Computed values

formula	system	method	remark	IR intensity per cell with the field normal to the surface [km/mol]
α-cristobalite SiO2(101) with 4.9 single silanols per nm²	band of the O-H stretch of weakly hydrogen-bonded OH bonded to Si (the higher in wavenumber of 2 such; one mode per cell) at the reacting site after the step Mg-O-H* + HfCl4 → Mg-O-HfCl3* + HCl (earlier: MgCp2 binds at O-H and loses Cp as CpH, then H2O replaces the grafted group's Cp with OH, releasing CpH), 1.6 nm² cell	DFT (PBEsol)	not checked against measurements; the product may have lower forms	2.9